[PBE] intermetallic Ta6GaSn (space group Pm-3, #200): net magnetic moment μ = 0.00 μ_B/atom
[r2SCAN] iron chromium sulfide Fe3Cr5S12 (space group P-3, #147): net magnetic moment μ = 0.20 μ_B/atom
[PBEsol] Ca2BN2Cl (space group R-3m, #166): net magnetic moment μ = 0.00 μ_B/atom
[PBE] Gd2Os2Al (space group Cmmm): net magnetic moment μ = 0.00 μ_B/atom